compound & case & method & remark & result \\
\hline
W(001)/o-Hf$_{0.5}$Zr$_{0.5}$O$_2$/W(001) capacitor with an excess of 6.0 O/nm² & Zr atom (bonded to 7 O at 2.04 to 2.49 Å; 2.9 Å from the defect's centre; 2.4 Å into the orthorhombic Hf0.5Zr0.5O2 from the electrode's outer plane that the polarization points towards) at a W vacancy (in the electrode's outer plane that the polarization points towards) in a stack & DFT (r2SCAN) & one small model of the interface; the stack has a lower, rebuilt form; includes a wider rearrangement of the stack; atoms move off their sites & q$_{Bader}$(Zr) in the ground state 2.66 e; change in the atom's electron count on creating its core hole, for bands within about 1 eV of the Fermi level 0.92 \\
hydroxylated m-ZrO$_2$($\bar{1}$11) at a bridging OH coverage of 4.5 nm⁻² & surface Zr atom (bonded to 6 O, and to N of the adsorbate; 1.4 Å below the adsorbate-free surface's top heavy atom) beside intact adsorbed Zr(NMe2)4, coverage 0.75 per nm² & r2SCAN on r2SCAN+rVV10 geometries & a bond of the surface opens & ground-state q$_{Bader}$(Zr) 2.65 e; Zr Bader charge (core-hole state, incl. hole charge) 2.67 e \\